Q: What does PET-OMAD-S (machine-learned potential) give for ordered BaZnSi0.5Sn0.5 (P-6m2, No. 187)?
A: The bulk modulus is 41 GPa.

Task: estimate the DFT-PBEsol result for La2Co2PbGe3Si2 (C2).
Answer: bulk modulus 102 GPa

Q: What does DFT-PBEsol give for nickel copper telluride (NiCuTe) (F-43m, No. 216)?
A: The bulk modulus is 120 GPa.

Task: estimate the PET-OMat-S (machine-learned potential) result for the La-Ag-Sn compound La5Ag4Sn (P4/mmm, No. 123).
Answer: bulk modulus 48 GPa

Task: estimate the DFT-PBEsol result for ordered ZrIn0.5Al0.5 (I-4m2, No. 119).
Answer: bulk modulus 104 GPa

Task: estimate the PET-MAD-S 1.6 (machine-learned potential) result for the Mo-Ru compound MoRu7 (P-6m2, No. 187).
Answer: bulk modulus 248 GPa

Q: What does PET-OMat-S (machine-learned potential) give for Ru4IrRh3Co6 (Pm)?
A: The bulk modulus is 207 GPa.

Task: estimate the SevenNet-0 (machine-learned potential) result for MnPd8 (I4/mmm).
Answer: bulk modulus 139 GPa

Task: estimate the PET-OMat-S (machine-learned potential) result for Ge2BiSbTe6 (Cm).
Answer: bulk modulus 30 GPa

Task: estimate the SevenNet-l3i5 (machine-learned potential) result for Pt4Ni5 (C2/m).
Answer: bulk modulus 222 GPa

Task: estimate the HISS result for BaGa4O7 (P63/m).
Answer: bulk modulus 163 GPa

Task: estimate the DFT-HSE06 result for vanadium tin germanide (VSnGe) (P3212, No. 153).
Answer: bulk modulus 119 GPa

Task: estimate the MACE-MPA-0 (machine-learned potential) result for the Zr-Ga-Al compound ZrGa2Al (I-4m2, No. 119).
Answer: bulk modulus 97 GPa

Task: estimate the DFT-PBEsol result for the Sr-Ca-Au compound SrCa2Au (P4mm, No. 99).
Answer: bulk modulus 26 GPa

Q: What does MACE-MPA-0 (machine-learned potential) give for Ba2SrAg12 (Fmmm)?
A: The bulk modulus is 41 GPa.

Q: What does PET-OMat-S (machine-learned potential) give for copper nickel aluminum telluride (Cu2NiAlTe4) (I-42m, No. 121)?
A: The bulk modulus is 54 GPa.

Task: estimate the SevenNet-l3i5 (machine-learned potential) result for Ba5As2 (C2/c).
Answer: bulk modulus 15 GPa

Q: What does DFT-PBEsol give for 3R-AgInO2?
A: The bulk modulus is 124 GPa.

Task: estimate the DFT-HSE06 result for barium gold aluminum germanide (Ba2Au4AlGe3) (P-4m2, No. 115).
Answer: bulk modulus 70 GPa

Q: What does DFT-PBEsol give for the W-Co-Al compound WCo4Al (P-3m1, No. 164)?
A: The bulk modulus is 258 GPa.

Q: What does DFT-PBEsol give for Mg3Hf2TiN6 (C2/m)?
A: The bulk modulus is 197 GPa.

Task: estimate the MACE-MPA-0 (machine-learned potential) result for the Hg-Ag-Pd compound Hg4AgPd4 (I4/mmm, No. 139).
Answer: bulk modulus 90 GPa

Q: What does DFT-r2SCAN give for NbMnAs (P-62m) (remark: not the ground state; doubtful)?
A: The bulk modulus is 136 GPa.

Q: What does DFT-r2SCAN give for C5 O1 Zr6 (C2/m, No. 12)?
A: The bulk modulus is 227 GPa.